Computed values

amorphous In-Ga-Zn oxide (In:Ga:Zn = 1:1:4), Ga atom (neighbours O at 1.82, 1.84 and 1.88 Å; nearest metal Zn at 2.64 Å; 2.6 Å from the defect) with the most spin in its sphere at an O vacancy holding one H (charge 0; as H on metal; the missing O was bonded to 2 Ga and 2 Zn; nearest metals Ga at 1.8 Å, Zn at 1.8 Å, Zn at 2.5 Å, Ga at 2.6 Å and Zn at 3.3 Å)
functional: HSE06 on r2SCAN geometries
remark: not checked against measurements; a learned potential made the glass; it may ionize in a larger cell; this method's Ga and In couplings were 30 to 70% too small in two measured radicals; the isotropic part lacks core polarization; this form is never the stable one in HSE06
Ga-69 isotropic HFCC: 1528 MHz
smallest-magnitude ⁶⁹Ga A-tensor principal value: 1458 MHz
principal value of A(⁶⁹Ga) with the second-largest magnitude: 1462 MHz
gallium-69 principal hyperfine parameter A of largest magnitude: 1665 MHz

low-density amorphous InGaZnO<sub>4</sub> (5.53 g/cm³), Ga atom (neighbours O at 1.81, 1.84, 1.87 and 1.90 Å; nearest metal Zn at 3.18 Å; 4.14 Å from the defect) at an O vacancy holding one H (charge 0; as H on metal; the missing O was bonded to 4 In; nearest metals In at 2.2 Å, In at 2.3 Å, In at 2.6 Å, In at 2.7 Å and Ga at 3.6 Å)
functional: r2SCAN
remark: not checked against measurements; a learned potential made the glass; this method's Ga and In couplings were 30 to 70% too small in two measured radicals; the isotropic part lacks core polarization; this form is never the stable one in HSE06
Ga-69 isotropic HFCC: 86.2 MHz
smallest-magnitude ⁶⁹Ga A-tensor principal value: 82.5 MHz
principal value of A(⁶⁹Ga) with the second-largest magnitude: 82.6 MHz
gallium-69 principal hyperfine parameter A of largest magnitude: 93.5 MHz

a-GaZnO (Ga:Zn = 2:1), Ga atom (neighbours O at 1.88, 1.92, 1.99 and 2.00 Å; nearest metal Ga at 2.91 Å; 1.65 Å from the defect) with the most spin in its sphere at an O vacancy (charge +1; the missing O was bonded to 2 Ga and 1 Zn; nearest metals Ga at 1.6 Å, Zn at 1.8 Å, Ga at 3.1 Å, Zn at 3.3 Å and Ga at 3.5 Å)
functional: r2SCAN
remark: not checked against measurements; a learned potential made the glass; this method's Ga and In couplings were 30 to 70% too small in two measured radicals; the isotropic part lacks core polarization; this form is never the stable one in HSE06
Ga-69 isotropic HFCC: 2251 MHz
smallest-magnitude ⁶⁹Ga A-tensor principal value: 2198 MHz
principal value of A(⁶⁹Ga) with the second-largest magnitude: 2200 MHz
gallium-69 principal hyperfine parameter A of largest magnitude: 2353 MHz

amorphous Ga<sub>2</sub>O<sub>3</sub>, Ga atom (neighbours O at 1.88, 1.89 and 1.90 Å; nearest metal Ga at 3.03 Å; 2.27 Å from the defect) with the most spin in its sphere at an O vacancy holding one H (charge 0; as H on metal; the missing O was bonded to 3 Ga; nearest metals Ga at 1.9 Å, Ga at 2.1 Å, Ga at 2.3 Å, Ga at 3.1 Å and Ga at 3.1 Å)
functional: LAK on r2SCAN geometries
remark: not checked against measurements; a learned potential made the glass; the isotropic part lacks core polarization; this form is never the stable one in HSE06
Ga-69 isotropic HFCC: 3916 MHz
smallest-magnitude ⁶⁹Ga A-tensor principal value: 3846 MHz
principal value of A(⁶⁹Ga) with the second-largest magnitude: 3849 MHz
gallium-69 principal hyperfine parameter A of largest magnitude: 4052 MHz

a-InGaO (In:Ga = 1:1), Ga atom (neighbours O at 1.79, 1.83 and 1.84 Å; nearest metal Ga at 2.75 Å; 2.03 Å from the defect) at an O vacancy holding one H (charge 0; as H on metal; the missing O was bonded to 1 In and 2 Ga; nearest metals Ga at 2.0 Å, Ga at 2.3 Å, In at 2.4 Å, In at 2.7 Å and In at 3.5 Å)
functional: LAK on r2SCAN geometries
remark: not checked against measurements; a learned potential made the glass; the isotropic part lacks core polarization; this form is never the stable one in HSE06
Ga-69 isotropic HFCC: 671 MHz
smallest-magnitude ⁶⁹Ga A-tensor principal value: 611 MHz
principal value of A(⁶⁹Ga) with the second-largest magnitude: 619 MHz
gallium-69 principal hyperfine parameter A of largest magnitude: 782 MHz

a-GaZnO (Ga:Zn = 1:5), Ga atom (neighbours O at 1.88, 1.88 and 1.91 Å; H at 2.15 Å; nearest metal Zn at 2.86 Å; 1.57 Å from the defect) with the most spin in its sphere at an O vacancy holding one H (charge 0; as H on metal; the missing O was bonded to 1 Ga and 2 Zn; nearest metals Ga at 1.6 Å, Zn at 1.9 Å, Zn at 1.9 Å, Zn at 2.9 Å and Ga at 3.2 Å)
functional: HSE06 on r2SCAN geometries
remark: not checked against measurements; a learned potential made the glass; it may ionize in a larger cell; this method's Ga and In couplings were 30 to 70% too small in two measured radicals; the isotropic part lacks core polarization; this form is never the stable one in HSE06
Ga-69 isotropic HFCC: 1834 MHz
smallest-magnitude ⁶⁹Ga A-tensor principal value: 1781 MHz
principal value of A(⁶⁹Ga) with the second-largest magnitude: 1784 MHz
gallium-69 principal hyperfine parameter A of largest magnitude: 1937 MHz

a-GaZnO (Ga:Zn = 5:1), Ga atom (neighbours O at 1.79, 1.79 and 1.83 Å; nearest metal Ga at 2.73 Å; 1.98 Å from the defect) at an O vacancy with one H 2.2 Å away (charge 0; as H on metal; the missing O was bonded to 2 Ga and 1 Zn; the metals nearest to the vacant site are Ga at 1.8 Å, Ga at 2.0 Å, Zn at 2.4 Å, Ga at 3.1 Å and Ga at 3.1 Å)
functional: LAK on r2SCAN geometries
remark: not checked against measurements; a learned potential made the glass; the isotropic part lacks core polarization; this form is never the stable one in HSE06
Ga-69 isotropic HFCC: 495 MHz
smallest-magnitude ⁶⁹Ga A-tensor principal value: 433 MHz
principal value of A(⁶⁹Ga) with the second-largest magnitude: 436 MHz
gallium-69 principal hyperfine parameter A of largest magnitude: 617 MHz

a-GaZnO (Ga:Zn = 1:1), Ga atom (neighbours O at 1.86, 1.91 and 1.96 Å; H at 2.02 Å; nearest metal Zn at 2.75 Å; 1.68 Å from the defect) with the most spin in its sphere at an O vacancy holding one H (charge 0; as H on metal; the missing O was bonded to 2 Ga and 2 Zn; nearest metals Ga at 1.7 Å, Ga at 1.9 Å, Zn at 2.2 Å, Zn at 2.4 Å and Zn at 3.5 Å)
functional: HSE06 on r2SCAN geometries
remark: not checked against measurements; a learned potential made the glass; this method's Ga and In couplings were 30 to 70% too small in two measured radicals; the isotropic part lacks core polarization; this form is never the stable one in HSE06
Ga-69 isotropic HFCC: 2236 MHz
smallest-magnitude ⁶⁹Ga A-tensor principal value: 2168 MHz
principal value of A(⁶⁹Ga) with the second-largest magnitude: 2173 MHz
gallium-69 principal hyperfine parameter A of largest magnitude: 2367 MHz